Calculated properties

Th(AsO4)F [C2/m], at 300 K
functional: r2SCAN
lattice thermal conductivity of a polycrystal with 100 nm grains: 2.7 W/m-K
heat-capacity-weighted anharmonic phonon linewidth as a percentage of frequency: 2.5

cubic samarium oxide (Sm2O3) [Ia-3, No. 206], at 300 kelvin
functional: r2SCAN
lattice thermal conductivity of a polycrystal with 100 nm grains: 5.0 W/m-K
volumetric heat capacity at constant volume: 2.11 MJ/(m³ K)
heat-capacity-weighted anharmonic phonon linewidth as a percentage of frequency: 1.5
percentage ratio of third-order to harmonic forces under classical thermal sampling: 15